First-principles data

Within DFT (PBEsol), CdHgTe2 (space group P3m1) is found to have a unit cell dimension a of 4.596 Å, a lattice parameter c of 7.533 Å, a crystallographic density Dx of 6.848 g cm⁻³, a ⟨dNN⟩ of 2.816 Å, a shortest bond length from Hg to its first coordination sphere of 2.819 Å and a distance from Hg to its farthest first-shell neighbor of 2.825 Å.
AgFeC2O6 (space group R-3) (under uniaxial strain of -3% in the [0001] direction, other dimensions fixed) was studied in DFT (PBE) (remark: not the ground state; without LO-TO splitting), where its highest Γ-point phonon frequency equals 1334 cm-1.
Within PBE+D3, a two-dimensional structure of AlBN2 is found to have a lowest ω_opt(Γ) (< 0 if imaginary) of 190.9 cm-1.
La3Ge2N3O4 (space group Immm) was studied in PET-OMAD-S (machine-learned potential), where its bulk elastic modulus equals 212 GPa.
Within PBE+D3(BJ), high quartz (silicon(IV) oxide) (+0.5% strain applied along the [1-100] axis) is found to have a CBM effective mass of 0.53 mₑ. As measured, SiO2 (amorphous) has an electron mass of 0.5 m_e (film, tunnelling effective mass, thermally grown thin oxide, Fowler-Nordheim tunnelling).
Within DFT (PBE), Ag4CuNiSn2 (space group Pm) (-3.6% (001) biaxial strain) is found to have an electronic DOS in a window of about ±0.2 eV centered on the Fermi energy of 0.378 states/eV per atom, a strain energy Es of 9.976 meV/atom and a mean in-plane normal stress in the tension-positive convention of -1.968 GPa.
Within EAM (force field), NiCu (space group C2/m) (sheared by +3.6% between the [001] and [010] axes) is found to have a strain energy Es of 3.642 meV/atom and a shear stress σs of 2.822 GPa.
Zn6Se5Te (space group P3m1) was studied in revPBE, where its calculated Eg^dir equals 0.503 eV.
iron diindium tetrasulfide (space group Fd-3m) (+3.6% strain applied along the [001] axis) was studied in DFT (PBEsol), where its crystallographic density Dx equals 4.696 g cm⁻³, its ⟨dNN⟩ equals 2.383 Å, its shortest bond length from Fe to its first coordination sphere equals 2.294 Å, its distance from Fe to its farthest first-shell neighbor equals 2.294 Å and its average transverse strain equals -1.210 %. When unstrained FeIn2S4 (indite, Fd-3m) is measured, the density is 4.59 g/cm³ (given as specific gravity).
ZrHf3Si4 (space group Pm) (in the unit cell of ZrTi3Si4) was studied in DFT (PBEsol), where its electronic DOS in a window of about ±0.2 eV centered on the Fermi energy equals 0.217 states/eV per atom.
Within DFT (PBEsol), δ′-niobium(III) nitride is found to have an electronic DOS in a window of about ±0.2 eV centered on the Fermi energy of 0.200 states/eV per atom.
Co3Sn2S2 (space group R-3m) was studied in DFT (PBE), where its magnetization M equals 0.14 μB/atom. Experiment gives Co3Sn2S2 (R-3m) a saturation moment per atom of 0.13 μB (shandite).
ZrSnGe3SiN8 (space group Pm) was studied in DFT (PBE) (remark: doubtful), where its mh* (harmonic average over directions) equals 2.043 mₑ.
Co5PdNi (space group Cm) was studied in MACE-MPA-0 (machine-learned potential), where its lowest ω_opt(Γ) (< 0 if imaginary) equals 116.0 cm-1.
Within CHGNet 0.3.0 (machine-learned potential), GaAl2N3 (space group Cmc21) is found to have a V/N of 11.0 Å3/atom.
cubic Rb2KInF6 (+1.2% (001) biaxial strain) was studied in TASK, where its calculated bandgap energy equals 8.27 eV.